Simulation summary

When a neutral Li vacancy (site 1 of 2) in Li2TaNbO6 (R3) (40-atom cell) is calculated with DFT (PBEsol), the mean outward shift of the defect site's first shell of neighbours is 0.109 Å and the largest shift of a host atom is 0.145 Å.

When Fe3Ni5 intermetallic (Amm2) is calculated with EAM (force field), the shear modulus (Hill average) is 53.52 GPa, the Young's modulus (Hill average) is 142.3 GPa and the highest zone-centre vibration of the computed cell is 293.2 cm⁻¹.

When As at the Ge position (AsGe) in zinc-blende Si0.5Ge0.5 (sublattice concentration 1/16) is calculated with DFT (r2SCAN), the substitution energy is 0.7 eV.

We ran DFT (LDA) on Ta2VCN2 (Amm2) and found that its density of states within about 0.2 eV of the Fermi level is 0.203 states/eV per atom.

We ran DFT (PBEsol) on N substituting for O (1-fold site) in CdSeO3 (Pnma) (4.17% N) and found that its net spin moment of the cell is 1 μB and its largest spin moment on one atom is 0.449 μB.

We ran PBE+D3(BJ) on the (11-20) face of AgAl intermetallic (P-6m2) (film thickness 5.9 Å) and found that its calculated band gap is 0.0 eV.

When the (001) face of tungsten molybdenum silicide (W2MoSi6) (C222) (film thickness 13.3 Å) is calculated with hybrid DFT (HSE06), the calculated band gap is 0.0 eV.

When L12 TiZn3(111) (Pm-3m) (film thickness 8.9 Å) is calculated with DFT (PBEsol), the surface energy is 1.6 J/m2.